- palladium ditelluride [P-3m1]: r2SCAN+rVV10 formation energy -0.3 eV/atom; vs experiment: formation enthalpy = -75.75 kJ/mol (298.15 K, solution calorimetry)
- MgBeTe2 [Pna21], Cu on Be's site: r2SCAN, against HSE06's band edges Cu's acceptor level above the valence-band top 1.00 eV, defect's deepest level, from the nearer band edge 1.00 eV
- Pb2CrO4 [P42/mbc]: HSE06 computed least direct gap 0.87 eV
- Nd2NiO4 [I4/mmm]: r2SCAN+U bulk modulus 170 GPa